[r2SCAN] Cu (space group Fm-3m, #225), (100) cleavage through a layer of substitutional Mn on Cu sites, 3.92 Mn per nm² or 1 per 4 primitive cells of the plane, neutral cell, cut between atomic planes 1.79 Å apart (remark: not checked against measurements): rigid ΔW_sep per Mn atom (doped minus pure crystal) = -0.03 eV, maximum traction under rigid separation = 23.0 GPa, peak traction change Δσ_max/σ_max,0 relative to the pure crystal = -2.5 %